Crystal, Space group, Case, Method, Remark, Result
"indium gallium oxide (amorphous, 2 In per 1 Ga)", -, "O atom (neighbours Ga at 2.07 Å (which has 6 O), In at 2.11 Å (6 O), In at 2.14 Å (6 O), In at 2.42 Å (7 O); 3.67 Å from the defect) at an O vacancy (charge +2; the missing O was bonded to 2 In and 2 Ga; nearest metals In at 1.8 Å, Ga at 2.1 Å, In at 2.2 Å, Ga at 2.6 Å and Ga at 3.4 Å), 1 eV broadening, energies calibrated against the measured ZnO peak", LAK with a full core hole on r2SCAN geometries, such values missed their lab check; a learned potential made the glass; includes a lasting rearrangement of the glass, rising-edge energy at 0.25 Mb in the O K-edge absorption spectrum 531.86 eV; normalized first moment of the O K-edge XAS spectrum over 528–548 eV 538.34 eV; O K-edge XANES peak energy (peak 1 of 2) 534.0 eV; absorption peak position E_peak at the O K edge (peak 2 of 2) 537.3 eV
4H-SiC, -, "Mg_Si-N_C associate, 4H polytype, charge 0, spin 1/2, on the hexagonal site of C and the quasi-cubic site of Si, about C1 symmetry, nucleus: C with 4 Si at 1.88 to 1.90 Å, 2.88 Å from the atom with the most spin, the lower in isotropic coupling's size of 2 such", DD-PBE0 on HSE06 geometries, -, isotropic HFCC for ¹³C 10.7 MHz; anisotropic ¹³C HFC A_aniso (A∥ = A_iso + 2A_aniso) 6.61 MHz; Voronoi spin population of the atom 0.059 electrons
tetragonal SrTiO3, I4/mcm, "Cu on Ti's site, net spin 0 μB at charge +1 and 1 μB at charge 0", HISS, a lower electronic state was found; depends on the cell's size; may include a distortion of the host itself; such values missed their lab check, "reorganization energy in charge state +1, from the optimized geometry of charge state 0 1.32 eV; Huang–Rhys factor for lattice relaxation after the charge-state change 0 → +1, evaluated in charge state +1 34; ħΩ (charge +1, +1/0 configuration coordinate) 33 meV; reorganization energy in charge state 0, from the optimized geometry of charge state +1 1.57 eV; Huang–Rhys factor for lattice relaxation after the charge-state change +1 → 0, evaluated in charge state 0 34; ħΩ (charge 0, +1/0 configuration coordinate) 41 meV"
gaseous PH2(NiPr2), -, name: (diisopropylamino)phosphine, CCSD(T)//ωB97X-D3(BJ), not checked against measurements; the ion is at best metastable, adiabatic ionisation energy 7.48 eV
gaseous OsMe4, -, name: tetramethylosmium, binary-encounter-Bethe (BEB) theory on G0W0 levels//ωB97X-D3(BJ), not checked against measurements, Maxwellian-averaged ionization rate coefficient at an electron temperature of 2 eV 1.4e-15 m³/s; Maxwellian-averaged ionization rate coefficient at an electron temperature of 3 eV 8e-15 m³/s; Maxwellian-averaged ionization rate coefficient at an electron temperature of 5 eV 4e-14 m³/s; Maxwellian-averaged ionization rate coefficient at an electron temperature of 10 eV 1.8e-13 m³/s
clean AlN(000-1)-2×2 with Al adatoms, -, "reaction N2H4(g) → NH2* + NH2* (dissociative adsorption; NH2 goes to the Al adatom and NH2 to the N rest atom) at an adatom and the nearest rest atom (bare Al and bare N), 1.00 nm² cell", r2SCAN+rVV10, -, "change in activation energy on including ZPE, with the adsorbed state as the initial state -0.10 eV; ZPE correction to the transition state energy, referenced to the separated reactants -0.01 eV; ZPE shift of the initial-state adsorption energy (before reaction) 0.09 eV; zero-point vibrational contribution to the energy of reaction, with the separated reactants as the zero of energy and the product as the final state -0.01 eV"
amorphous In-Ga-Zn oxide (In:Ga:Zn = 2:1:3), -, "Zn atom (bonded to 4 O at 1.92 to 2.32 Å), defect-free, quenched sample 6", r2SCAN meta-GGA, such values missed their lab check; a learned potential made the glass, ⁶⁷Zn quadrupole coupling constant (C_Q) 33.4 MHz; asymmetry parameter of the nuclear quadrupole interaction 0.65
defect complex V_O + 2 F near the heterointerface of a monoclinic HfO2(001) film on amorphous SiO2, -, "z = 0.6 Å into amorphous SiO2, with z = 0 at interface 1", HSE06 hybrid DFT, one site in one model; this method missed its lab check, "isotropic Hf-177 hyperfine coupling constant of the atom with the largest spin density, charge state -1 -46.9 MHz"
fluorinated m-HfO2(-111) at a coverage of 18.3 F atoms nm⁻², -, "C atom (bonded to O and 2 C; one of 2 alike) of intact adsorbed hexafluoroacetylacetone (enol), 0.76 nm⁻² coverage", PBEsol ΔSCF on r2SCAN+rVV10 geometries, "not checked against measurements; the surface is metastable, as it has a lower form; a bond of the surface opens", "core-level C 1s binding-energy shift (relative to C bonded to O and 2 C in gaseous Hhfac, a mean over 2 such atoms) -0.05 eV"
IrCl3 adsorbed on Si-terminated IrSi(011) (axes b < a < c) precovered with 7.6 CH3 per nm², -, supercell area of 1.57 nm², rev-vdW-DF2, "this method missed its lab check on clean surfaces; the layer rearranges into a higher form than its reference, and a lower one may exist; it may split as it lands", adsorption energy (negative values indicate binding) -2.45 eV
intermetallic Ni2Al3, "P-3m1, trigonal", "Co_Al defect, lowest-energy inequivalent site, rich limits bounded by the elemental phases or spontaneous vacancy formation, competing compounds not considered", optB86b-vdW on r2SCAN geometries, not checked against measurements, "defect formation energy of dissolved Co, Ni-rich chemical potentials, bulk Co reference 1.07 eV; defect formation energy of dissolved Co, Al-rich chemical potentials, bulk Co reference 2.10 eV"
"Ag/Al(111) (single adatom, 1.5% biaxial compression)", -, -, DFT (PBEsol), the same calculation in r2SCAN+rVV10 missed its lab check on metal adatoms, adsorption energy relative to the free atom (negative = bound) -2.482 eV
m-ZrO2, -, "Mg_Zr-Ta_Zr associate, charge -2, spin 1/2, about C1 symmetry, nucleus: Zr with 7 O at 2.07 to 2.26 Å, 3.47 Å from the atom with the most spin", DD-PBE0 on HSE06 geometries, hardly checked against measurements for such a metal; the isotropic part lacks core polarization, anisotropic component (A∥ − A_iso)/2 of the ⁹¹Zr hyperfine tensor -0.63 MHz
bixbyite In2O3, Ia-3, "Mg on In's site next to Sn on In's site, charge +1, spin 1/2, on the In site with 6 O at a mean 2.18 Å and the In site with 6 O at a mean 2.19 Å, about C1 symmetry, nucleus: Sn with 6 O at 2.06 to 2.10 Å, part of the defect, 5.13 Å from the atom with the most spin", HSE06 hybrid DFT, -, Voronoi spin population of the atom 0.000 electrons
the gas-phase silylation Ti(CH3)Cl3 + Si2Cl6 → Ti(SiCl3)(CH3)Cl2 + SiCl4, -, -, PBE0-D3(BJ)//ωB97X-D3(BJ), not checked against measurements, heat of reaction ΔH at 298 K 89.1 kJ mol⁻¹
gaseous MoOCl2I2, -, -, ωB97X-D3(BJ), -, total dipole moment 0.30 D
the gas-phase ion-pair formation e⁻ + AlCl2(OCH2CF3) → AlCl(OCH2CF3)⁺ (rearranged) + Cl⁻ + e⁻, -, -, CCSD(T)//ωB97X-D3(BJ), not checked against measurements, thermodynamic threshold (T = 0 K) 8.23 eV
CuCl2(001), -, "top Cu atom (originally bonded to 4 Cl) carrying 2 NH2 (the surface has 2 Cl fewer), 1.67 nm² cell", r2SCAN+rVV10, a lower magnetic state may exist; another spin state is close in energy; its electronic state is in doubt, "atomic charge of Cu from Bader analysis 1.03 e; total Bader charge of the ligands -0.67 e; Δz of the Cu atom (positive outward) -0.04 angstrom; minimum bond length of the Cu atom to the surface 2.32 angstrom; Nb(Cu–surface), remaining 2"
"hydroxylated β-Ga2O3(010) surface (5.8 terminal OH nm⁻², 5.8 bridging OH nm⁻²)", -, "reaction O-H* + Ga(acac)3 → O-Ga(acac)2* + Hacac (first ligand exchange), 1.37 nm² supercell", r2SCAN+rVV10, not checked against measurements, "reaction energy ΔE, separated reactants → separated products -0.04 eV; overall reaction energy at the best site found, separated reactants to separated products -0.94 eV; energy change from separated reactants to products still adsorbed on the surface -1.12 eV; product desorption energy 1.08 eV"
α-cristobalite SiO2(101) surface with 4.9 single silanol groups per nm², -, "gain peak (mostly the symmetric C-H stretch of CH2 bonded to two C) in the infrared difference spectrum (after less before, reacting groups only, field normal to the surface, 20 cm-1 line width) of the step O-H* + SiMe3(NC4H8) → O-SiMe2(NC4H8)* + CH4, 1.6 nm² surface cell", r2SCAN+rVV10, such values missed their lab check in r2SCAN+rVV10; the product may have lower forms, harmonic frequency 3049 cm^-1
clean C54-TiSi2(001), -, "O atom (in C6MoO5; bonded to C; one of 4 alike) of reacted Mo(CO)6 (split into C6MoO5 (on Si and Ti) and O (on Si and Ti)), 0.64 nm⁻² coverage", r2SCAN ΔSCF on r2SCAN+rVV10 geometries, "its lab check passed, but had no case like this; the thin slab distorts; the surface is metastable, as it has a lower form; other products may be lower", "O 1s binding energy (referenced to the Fermi level, calibrated to one measured line) 532.55 eV"
α-Al2O3, R-3c, "Ga on Al's site next to Y on Al's site, charge -1, spin 1/2, about C1 symmetry", r2SCAN on HSE06 geometries, this charge is never the stable one, N↑ − N↓ summed over all Al atoms 0.03 electrons; N↑ − N↓ summed over all Ga atoms 0.41 electrons; N↑ − N↓ summed over all O atoms 0.49 electrons; N↑ − N↓ summed over all Y atoms 0.07 electrons
reaction Al(iPr-amd)(CH3)* → Al(iPr-amd)* + CH3* on Al/Cu-terminated θ-CuAl2(101), -, "iPr-amd: N,N'-diisopropylacetamidinate", r2SCAN+rVV10//rev-vdW-DF2, this method puts whole depositions too far uphill, "reaction energy relative to isolated adsorbed species, without coadsorbate interactions 0.41 eV"
"hydrolytic cleavage of the B–N bond of the BN cluster B(NH2)2-NHB(NH2)2 in aqueous solution, aided by H3PO4", -, "3 additional explicit water molecules, 1 M etchant, associative pathway, not the lowest path found", ωB97M-V/SMD//B3LYP-D4, this method missed its lab check, activation free energy at 25 °C (largest rise from the reactants or any earlier minimum) 70.5 kJ mol⁻¹